Calculated properties

Q: What does r²SCAN+SOC give for trigonal CrSrLiF<sub>6</sub> (space group P312)?
A: The magnetic anisotropy energy density is 0.0029 MJ/m³ and the MAE is 0.0022 meV per magnetic atom.

Task: estimate the hybrid DFT (HSE06) result for the F-N pair (F<sub>O</sub>–N<sub>O</sub>) in α-quartz SiO<sub>2</sub> (space group P3<sub>2</sub>21) (remark: F_O–N_O(0) is lower with its parts further apart; F_O–N_O(-1) is lower with its parts further apart).
Answer: metastable acceptor ionization energy (0/−1) 7.20 eV and metastable (0/−1) thermodynamic transition level below the conduction band edge 0.61 eV

Task: estimate the r²SCAN+SOC result for grattarolaite (Fe<sub>3</sub>O<sub>7</sub>P) (space group R3m).
Answer: Fe orbital magnetic moment (spin quantization axis along c) 0.015 μB and orbital moment μ<sub>L</sub> of Fe for spins parallel to the a axis 0.015 μB

Q: What does r²SCAN+SOC give for tetragonal MnNbGe (space group I4/mmm)?
A: The Mn orbital magnetic moment (spin quantization axis along c) is 0.013 μB and the orbital moment μ<sub>L</sub> of Mn for spins parallel to the a axis is 0.025 μB.

Task: estimate the DFT (r2SCAN) result for orthorhombic Cu<sub>3</sub>PSe<sub>4</sub> (space group Pmn2<sub>1</sub>).
Answer: polaronic hole mass 0.45 m₀

Task: estimate the hybrid DFT (HSE06) result for interstitial H (H<sub>i</sub>) in monoclinic ScCuSrSe<sub>3</sub> (space group P2<sub>1</sub>/m).
Answer: (+1/−1) thermodynamic transition level above the valence band edge 0.93 eV and (+1/−1) thermodynamic transition level below the conduction band edge 0.37 eV

Task: estimate the DFT (r2SCAN) result for a neutral Ho vacancy (V<sub>Ho</sub>) in tetragonal TiHoGe (space group P4/nmm) (Ho-rich chemical potentials).
Answer: ΔE<sub>f</sub> without atomic relaxation 3.58 eV

Task: estimate the DFT (r2SCAN) result for tetragonal YSe<sub>2</sub> (space group P4/nmm).
Answer: fraction of daylight transmitted by a 10-nm-thick film 69 %

Task: estimate the hybrid DFT (HSE06) result for a substitutionally disordered alloy of SrZr<sub>0.75</sub>Hf<sub>0.25</sub>O<sub>3</sub> (space group Pnma).
Answer: calculated band gap bowing parameter 0.22 eV

Task: estimate the r²SCAN+rVV10 result for orthorhombic GaMgBa<sub>3</sub> (space group Cmcm).
Answer: universal elastic anisotropy index 0.46

Task: estimate the r²SCAN+SOC result for electrons as charge carriers in orthorhombic ZrY<sub>2</sub>O<sub>5</sub> (space group Pnma).
Answer: Seebeck coefficient S at room temperature and doping concentration 1e+21 cm⁻³ -25 uV/K

Task: estimate the r²SCAN+U shifted to the HSE06 gap result for trigonal V<sub>4</sub>Ti<sub>2</sub>O<sub>9</sub> (space group P-3c1).
Answer: 589 nm refractive index 2.78

Task: estimate the r²SCAN+rVV10 with HSE06 band edges result for TlI(001) [Cmcm] contacted by Al(110) [Fm-3m] (remark: this method failed a lab check: a barrier's change between two metals on one substrate).
Answer: n-type SBH 0.49 eV

Q: What does r²SCAN with HSE06 band edges give for Si on Al's site in GaAlF6 (space group R-3) (in the growth that favours it most) (remark: further charges may be stable)?
A: The defect formation enthalpy with the Fermi energy at midgap is -1.04 eV.

Q: What does DFT (r2SCAN) give for monoclinic CuZr<sub>2</sub>Si (space group P2<sub>1</sub>/m)?
A: The energy above the hull (EAH) is 46 meV/atom, the energy of cohesion is 5.59 eV/atom, the N(E<sub>F</sub>) is 0.59 per eV per atom and the unenhanced Sommerfeld coefficient γ is 5.52 mJ/(mol K²).

Q: What does r²SCAN+rVV10 give for hexagonal Ca<sub>2</sub>Ba<sub>3</sub>Sb<sub>3</sub> (space group P6<sub>3</sub>/mcm)?
A: The magnetic moment per atom is 0.00 Bohr magnetons per atom.

Q: What does HSE06+SOC give for electrons as charge carriers in monoclinic Ta<sub>2</sub>FeS<sub>6</sub> (space group Cm)?
A: The maximum S²σ/τ at room temperature is 34 ×10¹⁰ W/(m K² s), the maximum S²σ/τ at 600 K is 61 ×10¹⁰ W/(m K² s) and the maximum S²σ/τ at 900 K is 75 ×10¹⁰ W/(m K² s).

Task: estimate the r²SCAN+SOC result for rhombohedral Fe<sub>9</sub>Nb<sub>2</sub>Zr (space group R-3m).
Answer: Zr orbital magnetic moment (spin quantization axis along c) -0.018 μB and orbital moment μ<sub>L</sub> of Zr for spins parallel to the a axis -0.013 μB

Q: What does r²SCAN+SOC give for tetragonal Ir<sub>6</sub>RuCo (space group P4/mmm)?
A: The magnetic anisotropy energy density is 2.22 MJ/m³ and the MAE is 1.5 meV per magnetic atom.

Task: estimate the DFT (r2SCAN) result for hexagonal Al<sub>3</sub>AuSc<sub>3</sub>Si<sub>2</sub> (space group P-62m).
Answer: Au quadrupolar coupling magnitude 87.1 MHz and frequency of the uppermost Au NQR line 43.6 MHz

Task: estimate the r²SCAN with HSE06 band edges result for a Nb dopant on a Ti site (Nb<sub>Ti</sub>) in orthorhombic ordered PbZr<sub>0.2</sub>Ti<sub>0.8</sub>O<sub>3</sub> (space group Cmm2) (Wyck. 4e, frac. coords 0 0.1 0.45, defect's lowest-energy growth limit) (remark: further charges may be stable).
Answer: energy of formation for net charge +1 with the electron chemical potential at the VBM -1.82 eV

Q: What does DFT (r2SCAN) give for Au-197 Moessbauer spectrometry of tetragonal AuPdSrSi<sub>2</sub> (space group I-4m2)?
A: The gold quadrupole splitting Δ is 0.31 mm/s, the principal component of the electric field gradient at the gold site is 2.93 ×10²¹ V/m² and the EFG asymmetry parameter η at the Au site is 0.00.

Task: estimate the DFT (r2SCAN) result for Y3Mg3IrCu2 (space group P-62m).
Answer: principal component of the electric field gradient at the iridium site 4.59 ×10²¹ V/m², EFG asymmetry parameter η at the Ir site 0.00, Ir quadrupolar coupling magnitude 90.5 MHz and frequency of the uppermost Ir NQR line 45.2 MHz

Q: What does DFT (r2SCAN) give for Ca8ZnIn2 (space group Immm)?
A: The volume is 32.6 Å³/atom.

Task: estimate the r²SCAN+SOC result for hexagonal BiAgSeS (space group P6<sub>3</sub>mc) (remark: The undoped crystal's own electrons and holes change the coefficient by 10 μV/K or more up to 10¹⁹ per cm³ at 600 K and up to 10²⁰ at 900 K, and the second set's often at heavier doping and lower temperature too. Those values, of which some even have their sign reversed, hang on the gap, and on giving electrons and holes the same relaxation time. r2SCAN usually makes a gap too narrow. HSE06 gives these bands a gap of 0.85 eV).
Answer: undoped Seebeck coefficient at room temperature in the density-of-states scattering model -966 uV/K

Q: What does r²SCAN+SOC give for orthorhombic RhNi<sub>2</sub>Co<sub>5</sub> (space group Pmmn)?
A: The orbital moment μ<sub>L</sub> of Rh for spins parallel to the a axis is 0.054 μB and the Rh orbital magnetic moment (spin quantization axis along c) is 0.059 μB.

Q: What does r²SCAN with HSE06 band edges give for a Mg dopant on a Cu site (Mg<sub>Cu</sub>) in orthorhombic NbCu<sub>3</sub>Se<sub>2</sub>S<sub>2</sub> (space group Cmm2) (Wyckoff site 4c, atomic coordinates 0.25, 0.25, 0.48) (remark: further charges may be stable)?
A: The unpaired electron number in the q = -1 state is 2.

Q: What does DFT (r2SCAN) give for TlBiHgF6 (space group P-31c)?
A: The principal component of the electric field gradient at the mercury site is 11.4 ×10²¹ V/m², the EFG asymmetry parameter η at the Hg site is 0.00, the Hg quadrupolar coupling magnitude is 107 MHz and the frequency of the uppermost Hg NQR line is 53.5 MHz.

Q: What does DFT (r2SCAN) give for trigonal OsNa<sub>2</sub>F<sub>6</sub> (space group P-31m)?
A: The principal component of the electric field gradient at the osmium site is -46.0 ×10²¹ V/m² and the EFG asymmetry parameter η at the Os site is 0.00.

Task: estimate the r²SCAN+SOC result for Th2Zn17-type Fe<sub>17</sub>Y<sub>2</sub>N<sub>3</sub>.
Answer: Y orbital magnetic moment (spin quantization axis along c) -0.010 μB, orbital moment μ<sub>L</sub> of Y for spins parallel to the a axis -0.008 μB and orbital moment μ<sub>L</sub> of N for spins parallel to the a axis 0.004 μB

Task: estimate the r²SCAN with HSE06 band edges result for interstitial H (H<sub>i</sub>) in cubic NbInBa<sub>2</sub>O<sub>6</sub> (space group Fm-3m) (at the chemical potential limit most favorable to the defect).
Answer: defect formation enthalpy with the Fermi energy at midgap 0.98 eV

Q: What does DFT (r2SCAN) give for Co on Al's site in amorphous AlN (mean over sites, Fermi level at the valence band's top, against fcc Co and fcc Al) (remark: the same calculation in HSE06 failed its lab check in oxides; a learned potential made the glass)?
A: The formation energy E^f[X^q] at q = 0 is 4.25 eV, the formation energy E^f[X^q] at q = -1 is 5.27 eV and the formation energy E^f[X^q] at q = -2 is 8.12 eV.